NaCuHgSnSe4 [I-4], -1.2% (110) biaxial strain by SevenNet-0 (machine-learned potential) -> energy relative to the unstrained cell 1.259 meV/atom, mean in-plane stress, positive in tension -0.564 GPa
zinc-blende CdSe [F-43m], -1.5% [110] uniaxial strain by r2SCAN -> energy relative to the unstrained cell 0.892 meV/atom, uniaxial stress, positive in tension -0.664 GPa
baddeleyite-type TiO2 [P21/c], sheared by +4.5% between the [100] and [010] axes by mBEEF -> energy relative to the unstrained cell 6.894 meV/atom, shear stress 5.093 GPa
Ru2Co2Ni [P2/m], ε_biax = -3% in the (001) plane, all other strains zero by CHGNet 0.3.0 (machine-learned potential) -> energy relative to the unstrained cell 40.11 meV/atom, mean in-plane stress, positive in tension -18.94 GPa
TiNi2 [Fd-3m], uniaxial [001] strain of +1.6%, laterally clamped by EAM (force field) -> energy relative to the unstrained cell 2.182 meV/atom, uniaxial stress, positive in tension 3.263 GPa
Si3GeSn2 [I-4m2], +2% (001) biaxial strain by LDA -> energy relative to the unstrained cell 6.997 meV/atom, mean in-plane stress, positive in tension 2.149 GPa
Ta3Nb4 [I4/mmm], -0.75% biaxial strain in the (110) plane by PET-OMat-S (machine-learned potential) -> energy relative to the unstrained cell 0.707 meV/atom, mean in-plane stress, positive in tension -0.746 GPa
Sr3CaBr8 [I4/mmm], +1.5% uniaxial strain along [001] by PBEsol -> energy relative to the unstrained cell 1.320 meV/atom, uniaxial stress, positive in tension 0.884 GPa
SiC [P42/mnm], +1.6% (001) biaxial strain by EDIP (force field) -> energy relative to the unstrained cell 6.698 meV/atom, mean in-plane stress, positive in tension 5.959 GPa
BeZnSTe [R3m], +0.8% [0001] uniaxial strain by PET-OMAD-S (machine-learned potential) -> energy relative to the unstrained cell 0.485 meV/atom, uniaxial stress, positive in tension 0.926 GPa
Hf3Te2 [I4/mmm], +1.5% biaxial strain in the (001) plane, other dimensions held by optB88-vdW (remark: doubtful) -> energy relative to the unstrained cell 7.436 meV/atom
TiGeO4 [Cmmm], uniaxial [001] strain of +1.5%, laterally clamped by PBEsol -> energy relative to the unstrained cell 3.252 meV/atom, uniaxial stress, positive in tension 7.450 GPa
LiTlS [P3m1], sheared by +1.12% between the [0001] and [1-100] axes by MACE-MPA-0 (machine-learned potential) -> energy relative to the unstrained cell 0.036 meV/atom, shear stress 0.042 GPa
ordered Sc0.5Al0.5N [I41/amd], ε_biax = +1.5% in the (001) plane, all other strains zero by optPBE-vdW -> energy relative to the unstrained cell 5.941 meV/atom, mean in-plane stress, positive in tension 6.196 GPa
HfZrPtSe6 [P3m1], -0.5% (0001) biaxial strain by sX-LDA -> energy relative to the unstrained cell 0.652 meV/atom, mean in-plane stress, positive in tension -0.865 GPa
Ga3AlAs2Sb2 [R3m], -2% [1-100] uniaxial strain by GAM -> energy relative to the unstrained cell 2.880 meV/atom, uniaxial stress, positive in tension -1.584 GPa